Simulation summary

Formula	Symmetry	Case	Method	Remark	Substitution energy E<sub>sub</sub> [eV]
TaNbW4	P-3m1	Ti substituting for Ta, 1 in 6	r2SCAN+SOC	doubtful: it includes the strain energy of another functional's geometry	0.15
chalcopyrite CuGaTe<sub>2</sub>	I-42d, no. 122	As<sub>Cu</sub> defect, 1 in 8	DFT-HSE06	doubtful: it includes the strain energy of another functional's geometry	2.53
In<sub>4</sub>As<sub>3</sub>Sb	Pmm2, no. 25	S<sub>As</sub> defect (site 2 of 2), 1 in 12	DFT-HSE06	doubtful	0.28
cinnabar-type HgTe	-	As<sub>Hg</sub> defect, 1 in 12	DFT-HSE06	doubtful: it includes the strain energy of another functional's geometry	1.69
Cs2NaFeCl6	I4/mmm	Se substituting for Cl, 1 in 18	r2SCAN+rVV10	-	2.94
Cu<sub>3</sub>AsS<sub>4</sub>	Pmn2<sub>1</sub>, no. 31	Zn<sub>As</sub> defect, 1 in 4	DFT-r2SCAN	-	-0.93
CuInCrS<sub>4</sub>	Imma, no. 74	Fe<sub>Cu</sub> defect, 1 in 4	DFT-r2SCAN	-	-0.95
perovskite BaSnO<sub>3</sub>	-	Mg<sub>Sn</sub> defect, 1 in 8	DFT-PBEsol	doubtful	1.46
Ba<sub>2</sub>CuZn<sub>3</sub>Sn<sub>4</sub>	C222, no. 21	Bi<sub>Sn</sub> defect (site 1 of 3), 1 in 12	DFT-r2SCAN	-	0.07
BaBi<sub>2</sub>Al<sub>2</sub>O<sub>7</sub>	R32, no. 155	Sn<sub>Bi</sub> defect, 1 in 8	DFT-HSE06	-	0.33
Ta<sub>3</sub>WIr<sub>4</sub>	Pmmm, no. 47	Pd<sub>Ir</sub> defect (next to 4 Ir, 6 Ta and 2 W), 1 in 16	BEEF-vdW	doubtful: it includes the strain energy of another functional's geometry	0.70
Nb<sub>2</sub>Ir<sub>2</sub>GaBi	Fdd2, no. 43	Fe<sub>Ir</sub> defect, 1 in 8	SCAN+rVV10	doubtful: it includes the strain energy of another functional's geometry	1.91
Sn3Ge8Si	Cm	As substituting for Ge (site 8 of 8), 1 in 24	DFT-PBEsol	doubtful	0.22
La4GeBiTe2	P2/m	Mo substituting for Bi, 1 in 4	DFT (LDA)	doubtful: it includes the strain energy of another functional's geometry	5.36
In<sub>2</sub>PAs	Pmn2<sub>1</sub>, no. 31	Zn<sub>In</sub> defect (next to 4 As), 1 in 16	DFT-r2SCAN	doubtful	0.69
UAsTe	P4/nmm, no. 129	Bi<sub>Te</sub> defect, 1 in 8	DFT-PBEsol	-	1.36
MoSi2-type Au2Al	I4/mmm	Mo substituting for Al, 1 in 9	DFT-PBEsol	-	1.80
Zr<sub>6</sub>AuBi<sub>2</sub>	P31m, no. 157	Hf<sub>Zr</sub> defect (11-fold site), 1 in 18	DFT-r2SCAN	-	0.43
Ru<sub>2</sub>CoCu<sub>4</sub>Al	R3m, no. 160	Pb<sub>Al</sub> defect, 1 in 4	DFT (LDA)	doubtful: it includes the strain energy of another functional's geometry	2.50
IrPd3Al4	R3	In substituting for Al (next to 6 Al, 2 Ir and 5 Pd), 1 in 16	DFT-HSE06	-	1.35
beta-BiNbO<sub>4</sub>	-	Zn<sub>Bi</sub> defect (6-fold site), 1 in 4	DFT-HSE06	-	1.45
PtPd3P	C2/m	Zn substituting for Pt, 1 in 6	DFT-r2SCAN	-	-0.19
Ga<sub>6</sub>AlP<sub>3</sub>As<sub>4</sub>	Cm, no. 8	Cd<sub>Ga</sub> defect (site 3 of 6), 1 in 18	DFT-HSE06	doubtful: it includes the strain energy of another functional's geometry	1.64
monoclinic LaVO<sub>4</sub>	-	In<sub>V</sub> defect, 1 in 4	DFT-PBEsol	-	8.87